First-principles data

Task: estimate the DFT-PBEsol result for Cr1 Mo1 S12 Te1 W1 in #75.
Answer: energy of formation -0.19 eV per atom

Task: estimate the MACE-MPA-0 (machine-learned potential) result for the Ag-Pt-Sn compound Ag2PtSn in #216.
Answer: energy of formation -0.14 eV per atom

Q: What does DFT-PBE give for the lead titanium tin oxide Pb2TiSnO6 in #225?
A: The energy of formation is -1.78 eV per atom.

Task: estimate the SCAN result for a 2D sheet of aluminum vanadium selenide AlVSe4 (remark: doubtful: it includes the strain energy of another functional's geometry).
Answer: energy of formation -0.65 eV per atom